Simulation summary

Calculations on vacancy-mediated migration of Hf in Ni2Si [Pnma] (at a Ni lattice site with a paired Ni vacancy, cell axes ordered b < a < c) with RPBE on r²SCAN geometries (remark: not checked against measurements) yield an impurity–vacancy binding energy (positive if attractive) of 0.37 eV.
With ωB97M-V/SMD//B3LYP-D4 with no outer waters, we obtain for the aqueous equilibrium [Ce(H2O)8]³⁺ + C4H4O5²⁻ ⇌ [Ce(C4H4O5)(H2O)6]⁺ + 2 H2O (ligand, in any protonation state: L-malate) (remark: this method missed its lab check; the method's mean absolute error on like measurements is 9.3 log units) a log10 of the complex formation constant at 25 °C of 14.2 and a ΔG°_rxn(25 °C) of -81.2 kJ/mol.
Calculations on one impact of a neutral 25 eV He atom on bare W(100) (incident along the normal, on a line that passes 1.45 Å from W at the top and 1.35 Å from W 1.5 Å below the top, slab at 0 K) with r²SCAN molecular dynamics (remark: the total energy wasn't well conserved; one trajectory, not a mean) yield a maximum recoil energy E_r,max of W slab atoms of 3.50 eV.
Calculations on Al(CH3)2I adsorbed on Al/Cu-terminated η2-CuAl(001) (axes b < c < a) with detailed balance with unit sticking on r²SCAN+rVV10//rev-vdW-DF2 (remark: the same calculation in rev-vdW-DF2 missed its lab check on binding energies) yield a log10 of the rate constant for desorption in s⁻¹ at 200 °C of -1.2, a log10 of the rate constant for desorption in s⁻¹ at 300 °C of 2.1 and a log10 of the rate constant for desorption in s⁻¹ at 400 °C of 4.4.
With DFT-r2SCAN, we obtain for a nitrogen dangling bond with three Ga neighbours plus an added F atom, near the interface of an Al2O3 on GaN(0001) stack (interface 2 (Al2O3 on N-polar GaN(000-1)), 1.3 Å into the GaN) (remark: one site in one model; the site was built around H, so may be tight; a lower structure may be missing; the passivant doesn't stay bonded at the defect; the defect moves or rebonds away from this site; not checked against measurements) a binding energy (positive if bound) relative to interstitial F 5.1 Å into the GaN, Fermi level at mid-gap of GaN of 2.07 eV.
With DFT-HSE06, we obtain for a V_Y center in bixbyite O3Y2 (yttrium site having 6 oxygen neighbours, mean distance 2.28 Å, excess of spin-up over spin-down worth 1 μB at charge -2 and 0 μB at charge -3) (remark: one charge is never the lowest (negative U); the host also self-traps holes; such energies were too low in their lab check) a vertical photoluminescence energy for hole capture at charge -3 of 0.61 eV and a Franck-Condon photoionization energy for hole release from charge -2 of 2.92 eV.
With DD-RSH-CAM, we obtain for a vanadium atom occupying an As lattice site in monoclinic As2Se3 [P2_1/c] (4e site, 3-fold Se coordination, ⟨d⟩ = 2.42 Å) (remark: this method missed its lab check on levels) a PL band width W(300 K) for electron capture by the 0 state of 0.34 eV.
With HSE06 on r²SCAN geometries, we obtain for a metal with a share of the trapped electrons at an O vacancy (charge 0) in amorphous In-Ga-Zn-O (In:Ga:Zn = 1:1:4) (remark: such values missed their lab check, which had only other elements; a learned potential made the glass; some sites may ionize in a larger cell) an average magnitude of C_Q = e²qQ/h for ¹¹⁵In over 8 sites where the species is In of 231 MHz, a smallest ¹¹⁵In NMR quadrupolar coupling magnitude C_Q among 8 sites where the atom in question is indium of 115 MHz, a ¹¹⁵In C_Q magnitude (max. of 8 In sites) of 385 MHz and a 1σ scatter of absolute ¹¹⁵In C_Q values over 8 sites occupied by In of 89 MHz.
With transition-state theory on r²SCAN+rVV10, we obtain for the reaction O-H* + O-PO(OMe)2* → (O)2PO(OMe)* + MeOH (later ligand exchange; following O-H* + PO(OMe)3 → O-PO(OMe)2* + MeOH; the grafted P is bonded to one O of the surface) on OH-terminated amorphous SiO2 (4.1 OH nm⁻²) (1.45 nm² supercell) (remark: this method missed its lab check on barriers; one patch of a glass that a learned potential made) a lg(k/s⁻¹) for passage through the transition state at 100 °C of -16.9, a lg(k/s⁻¹) for passage through the transition state at 200 °C of -11.0, a lg(k/s⁻¹) for passage through the transition state at 300 °C of -7.1 and a lg(k/s⁻¹) for passage through the transition state at 400 °C of -4.4.
Calculations on the V_N-Ge_Ga associate in hexagonal GaN (charge +1, spin 1/2, about C3v symmetry, nucleus: Ga with 4 N at 1.94 to 1.97 Å, 3.18 Å from the atom with the most spin, mean of 6 alike) with PBEsol on HSE06 geometries yield a ⁶⁹Ga quadrupolar coupling constant C_Q of 7.85 MHz and a local spin population from Voronoi analysis of 0.001 electrons.
With HSE06-D3(BJ)//r²SCAN+rVV10, we obtain for the reaction C2H2(g) → C2H2* (addition to dangling bonds; one C atom bonds to each site) at two top atoms that face each other across a trough (bare C and bare C) on diamond (110) face with all other surface sites capped by H atoms (1.07 nm² surface cell) (remark: r2SCAN+rVV10 missed its lab check on barriers) an activation energy from the adsorbed state of 0.51 eV, a transition-state energy relative to the separated reactants of 0.24 eV, a reverse activation energy of 5.21 eV and a maximum uphill energy along the reaction pathway, from any state to any later one of 0.51 eV.
With DFT-HSE06, we obtain for the Ti_Hf-Sr_Hf associate in HfO4Zr [Pc] (polar orthorhombic phase, Hf and Zr in alternate (001) planes, charge -1, spin 1/2, about C1 symmetry, nucleus: Hf with 7 O at 2.03 to 2.27 Å, 2.08 Å from the atom with the most spin) (remark: this charge is never the stable one; the isotropic part lacks core polarization) a smallest-magnitude principal value of the ¹⁷⁷Hf hyperfine tensor of -24.0 MHz, an intermediate-magnitude principal value of the ¹⁷⁷Hf hyperfine tensor of -25.5 MHz and a principal component of A(¹⁷⁷Hf) with the largest absolute value of -26.9 MHz.
With G0W0@ωB97X-D3(BJ)//ωB97X-D3(BJ), we obtain for gaseous SnH3(NMe2) (name: (dimethylamido)trihydridotin) an IE of occupied level 1, numbered from the top with degenerate levels merged of 8.4 eV.
With r²SCAN on HSE06 geometries, we obtain for the Sc_Hf-N_O associate in ferroelectric orthorhombic HfO2 (charge +1, spin 1/2, on the O site with 3 Hf at a mean 2.10 Å, about C1 symmetry, nucleus: O with 1 N at 1.39 Å, 2 Hf at 2.20 to 2.41 Å and 1 Sc at 2.27 Å, 1.39 Å from the atom with the most spin) (remark: the electron may be partly the host's own; in a test radical the isotropic part was over 25% off the all-electron value) a Fermi contact hyperfine coupling a_iso of ¹⁷O of -22.6 MHz and an anisotropic ¹⁷O hyperfine coupling constant b (A∥ = a + 2b) of -21.7 MHz.
Calculations on the reaction Si-O + HBr → Si-Br + H-O of one molecule with one Si-O bond in vitreous Si4O5N2 (one representative site, d(Si–O) = 1.61 Å, ∠Si–O–Si = 149°, attacked Si bound to 3 O + 1 N, leaving O to 2 Si) with r²SCAN+rVV10 (remark: this method missed its lab check on reaction energies; a learned potential made the glass; the attacked bond doesn't fully break) yield a reaction Gibbs energy at 25 °C and 1 bar partial pressure of each gas of 2.54 eV, a reaction Gibbs energy at 400 °C and 1 bar partial pressure of each gas of 3.15 eV and a reaction Gibbs energy at 900 °C and 1 bar partial pressure of each gas of 3.95 eV.
Calculations on Rh(111)-supported Re3 cluster (minimum-energy surface-parallel geometry) with DFT-PBEsol yield a r_min(Re-Re) within the cluster of 2.41 angstrom, a min. distance to a surface rhodium atom of 2.48 angstrom, a sum of the Bader charges of the cluster atoms of 0.81 e, a μ_spin(cluster), Hirshfeld of 0.0 Bohr magnetons and a cluster–support adhesion energy, E_adh (gas-phase cluster fixed in the adsorbed geometry as reference, positive for binding) of 12.74 eV.
Calculations on the reaction La-O + NH3 → La-NH2 + H-O of one molecule with one La-O bond in vitreous La2O3 (for a single typical 2.34 Å bond, target La 7-fold coordinated by O, leaving O 4-fold by La at 96°, 102° and 102° to the bond) with PBE0-D3(BJ) on r²SCAN+rVV10 geometries (remark: barely checked against measurements; a learned potential made the glass; other bonds change too; probably about 0.2 eV too low, to judge by coupled cluster on molecules; the search is unsure in glasses with a metal; includes the molecule's move from another atom, where it may react more easily; the attacked bond doesn't fully break; a higher saddle may lie on the way) yield a ΔE‡ relative to the molecule's lowest minimum beside the bond of 1.44 eV.
With r²SCAN+rVV10, we obtain for the band of the O-H stretch of OH bonded to Al and Hf (one mode per cell) at the reacting site after the step O-H* + HfCl4 → O-HfCl3* + HCl on a-Al2O3 (7.2 OH/nm²) (cell area 1.1 nm²) (remark: such values missed their lab check in r2SCAN+rVV10; one small patch, and a learned potential made the glass; other bonds also changed, which the equation doesn't show; the product may have lower forms) a band position (harmonic approximation) of 3829 cm^-1, an anharmonic wavenumber estimated from a Morse potential of 3643 cm^-1 and a ν̃_harm with H replaced by ²H of 2788 cm^-1.
Calculations on an added Cl atom (bonded to 5 Ti at 2.31 to 2.40 Å; 0.8 Å into the electrode from the electrode's outer plane) at Cl on C's site (0.8 Å into the electrode from the electrode's outer plane) in a stack of monoclinic HfO2(001) sandwiched between Ti3AlC(001) electrodes with PBEsol ΔSCF on r²SCAN geometries (remark: atoms' shifts narrowly missed their lab check; one small model of the interface; includes a wider rearrangement of the stack; the stack's own moments are left out) yield a Cl 2p3/2 BE (vs. E_F, calibrated to one measured line) of 200.77 eV.
Calculations on the reaction Ir(cyclo[CCH2CH2CHCHCH2CH2CH])(Cp)* → Ir(Cp)* + cyclo[CCH2CH2CHCHCH2CH2CH]* on Ir(100) with harmonic transition-state theory on RPBE//rev-vdW-DF2 (remark: an adsorbate's ring lies on the surface, and has nearly left its metal; the saddle is mainly another motion than the bond's breaking; further bonds break past the saddle) yield a log10 of the rate constant of the forward reaction in s⁻¹ at 200 °C of 4.8, a log10 of the rate constant of the forward reaction in s⁻¹ at 300 °C of 6.4 and a log10 of the rate constant of the forward reaction in s⁻¹ at 400 °C of 7.6.
Calculations on an In atom (bonded to 6 O; 3.96 Å from the defect) at an O vacancy holding one H (charge +1; as H on metal; the missing O was bonded to 3 Ga; nearest metals Ga at 1.9 Å, Ga at 2.3 Å, Ga at 2.7 Å, Ga at 2.9 Å and Ga at 2.9 Å) in amorphous In-Ga oxide (In:Ga = 1:2) with LAK on r²SCAN geometries (remark: such values missed their lab check, which had only other elements; a learned potential made the glass) yield a C_Q(¹¹⁵In) of 152 MHz.
Calculations on a threefold-coordinated Ge with a dangling bond, bonded to two Ge and one Si, near the interface of SiO2 on strain-relaxed Si0.25Ge0.75(001) (0.5 Å into the Si0.25Ge0.75 from interface 2, total charge 0, reaction: Ge-H + H2O → Ge-OH + H2) with RPBE + transition-state theory with a kT/h prefactor (remark: one path at one site in one model; not checked against measurements) yield an order of magnitude, log10(k/s⁻¹), of the forward rate with zero-point vibrational energy correction at 125 °C of -10.1 and an order of magnitude, log10(k/s⁻¹), of the forward rate with zero-point vibrational energy correction at 400 °C of -0.5.
Calculations on a Zn atom (bonded to 4 O at 1.86 to 1.98 Å) in amorphous In-Ga-Zn oxide (In:Ga:Zn = 5:1:6) (defect-free, quenched sample 5) with r²SCAN with semicore states (remark: such values missed their lab check; a learned potential made the glass) yield a ⁶⁷Zn NQCC (C_Q) of -13.9 MHz.
With PBEsol ΔSCF on HSE06 geometries, we obtain for an added F atom (bonded to 1 Ge at 1.77 Å; 0.8 Å into the amorphous Al2O3 from the interface) at a Ge dangling bond (backed by three Ge) with added F (charge 0; 0.4 Å into the amorphous Al2O3 from the interface) in a stack of Al2O3-covered Ge(001) (remark: atoms' shifts narrowly missed their lab check; one small model of the interface; the defect has rebonded away from its first site) a F 1s peak position in binding energy (zero at the Ge VBM, one-point experimental calibration) of 683.88 eV.